When orthorhombic ordered GaP0.5As0.5 [Pmn21] is calculated with DFT (PBEsol), the directionally averaged hole effective mass (harmonic mean) is 0.167 m_0.
We ran DFT (PBEsol) on anatase-type ZrO2 [I41/amd] (-2% biaxial strain in the (110) plane) (remark: doubtful) and found that its directionally averaged hole effective mass (harmonic mean) is 1.700 m_0.
When monoclinic TiBr4 [C2/c] (+1.2% biaxial strain in the (001) plane) is calculated with r2SCAN+D3(BJ) (remark: doubtful), the directionally averaged hole effective mass (harmonic mean) is 1.040 m_0.
When hexagonal ZnS [P63mc] (+3.38% shear strain between [1-100] and [0001]) is calculated with DFT (PBE), the directionally averaged hole effective mass (harmonic mean) is 0.414 m_0, the strain energy E_s is 2.076 meV/atom and the σ_shear is 0.972 GPa. In the lab, unstrained ZnS (phase not stated) shows a hole mass of 0.58 m_e.
We ran DFT (PBE) on weberite-type Y3TaO7 [C2221] (+2% uniaxial strain along [010]) and found that its directionally averaged hole effective mass (harmonic mean) is 1.841 m_0.
We ran DFT (PBEsol) on tetragonal Pb2SnTiO6 [P4/mmm] and found that its directionally averaged hole effective mass (harmonic mean) is 0.462 m_0.
We ran DFT (PBE) on monoclinic Pb3As2O8 [C2] (remark: doubtful) and found that its directionally averaged hole effective mass (harmonic mean) is 2.114 m_0.
When monoclinic ordered Ge0.5Si2.5N4 [Pm] (-3% biaxial strain in the (001) plane) is calculated with DFT (PBE) (remark: doubtful), the directionally averaged hole effective mass (harmonic mean) is 1.549 m_0 and the strain energy E_s is 28.08 meV/atom.
We ran AM05 on monoclinic CdMnSe2 [Pm] (+3% biaxial strain in the (100) plane) (remark: doubtful) and found that its directionally averaged hole effective mass (harmonic mean) is 0.356 m_0.
We ran r2SCAN meta-GGA on rhombohedral CdZn4S3Se2 [R3m] and found that its directionally averaged hole effective mass (harmonic mean) is 0.407 m_0.
When monoclinic W3MoS4Se4 [Cm] (+1.6% biaxial strain in the (100) plane) is calculated with GFN1-xTB (tight binding), the directionally averaged hole effective mass (harmonic mean) is 0.681 m_0, the strain energy E_s is 5.719 meV/atom and the average in-plane normal stress (+ tensile, − compressive) is 3.104 GPa.
We ran DFT (PBEsol) on rhombohedral Li2BiNbO6 [R-3] and found that its directionally averaged hole effective mass (harmonic mean) is 2.051 m_0, its Hill shear modulus is 77.20 GPa, its Young's modulus (Voigt–Reuss–Hill average) is 192.7 GPa, its elastic stiffness constant C11 is 227.9 GPa and its elastic stiffness constant C12 is 56.41 GPa.
When monoclinic Ge3Cl8 [P21/c] (-1.6% uniaxial strain along [010]) is calculated with DFT-LDA (remark: doubtful), the directionally averaged hole effective mass (harmonic mean) is 1.304 m_0.
We ran GLLB-SC on monoclinic SnGe2Si3N8 [Pm] (+2.4% biaxial strain in the (001) plane) (remark: doubtful) and found that its directionally averaged hole effective mass (harmonic mean) is 1.562 m_0.
When orthorhombic ordered Cs0.5Na0.5Cl [Cmcm] is calculated with DFT (PBEsol), the directionally averaged hole effective mass (harmonic mean) is 1.389 m_0, the Hill shear modulus is 9.79 GPa, the Young's modulus (Voigt–Reuss–Hill average) is 25.03 GPa, the Poisson's ratio (Voigt–Reuss–Hill average) is 0.279 and the longitudinal wave velocity of the polycrystalline aggregate is 3.184 km s⁻¹.
We ran MS2 on trigonal In2GaAlN4 [P3m1] (-0.5% biaxial strain in the (0001) plane) and found that its directionally averaged hole effective mass (harmonic mean) is 0.282 m_0.